| formula | space group | functional | result |
|---|---|---|---|
| BaCuAg | P-6m2 | DFT-r2SCAN | mean Bader atomic volume of barium 28.6 Å³; mean Bader atomic volume of copper 24.0 Å³; mean Bader atomic volume of silver 29.2 Å³ |
| Er3Ir3Ga8 | Immm | DFT-r2SCAN | mean Bader atomic volume of erbium 15.7 Å³; mean Bader atomic volume of iridium 21.3 Å³; mean Bader atomic volume of gallium 17.0 Å³ |
| TiAgAl2 | P4/mmm | DFT-r2SCAN | mean Bader atomic volume of titanium 12.8 Å³; mean Bader atomic volume of silver 20.3 Å³; mean Bader atomic volume of aluminum 15.6 Å³ |
| Ba3Fe2IrO9 | P6_3mc | r²SCAN+U | mean Bader atomic volume of barium 21.7 Å³; mean Bader atomic volume of iron 7.6 Å³; mean Bader atomic volume of iridium 10.3 Å³; mean Bader atomic volume of oxygen 12.5 Å³ |
| Cs2LiVO4 | Cmc2_1 | DFT-r2SCAN | mean Bader atomic volume of cesium 34.3 Å³; mean Bader atomic volume of lithium 3.1 Å³; mean Bader atomic volume of vanadium 7.5 Å³; mean Bader atomic volume of oxygen 18.1 Å³ |
| RuO4 (ruthenium(VIII) oxide) | C2/c | r²SCAN+rVV10 | mean Bader atomic volume of ruthenium 11.0 Å³; mean Bader atomic volume of oxygen 15.2 Å³ |
| Ti6GaC | R-3 | DFT-r2SCAN | mean Bader atomic volume of titanium 14.4 Å³; mean Bader atomic volume of gallium 23.7 Å³; mean Bader atomic volume of carbon 14.1 Å³ |
| CePaN2Se | I4mm | DFT-r2SCAN | mean Bader atomic volume of cerium 18.9 Å³; mean Bader atomic volume of protactinium 18.6 Å³; mean Bader atomic volume of nitrogen 12.6 Å³; mean Bader atomic volume of selenium 31.5 Å³ |
| Ba2Pd4Ge3Sb | P-4m2 | DFT-r2SCAN | mean Bader atomic volume of barium 24.7 Å³; mean Bader atomic volume of palladium 21.7 Å³; mean Bader atomic volume of germanium 19.8 Å³; mean Bader atomic volume of antimony 24.2 Å³ |
| ordered Hf0.7Zr0.3 | Immm | DFT-r2SCAN | mean Bader atomic volume of hafnium 23.1 Å³; mean Bader atomic volume of zirconium 21.1 Å³ |
| ordered Zr1.5Ti0.5Rh | P4mm | DFT-r2SCAN | mean Bader atomic volume of zirconium 16.8 Å³; mean Bader atomic volume of titanium 12.7 Å³; mean Bader atomic volume of rhodium 22.6 Å³ |
| SiO2 | C2/c | DFT-r2SCAN | mean Bader atomic volume of silicon 2.7 Å³; mean Bader atomic volume of oxygen 18.5 Å³ |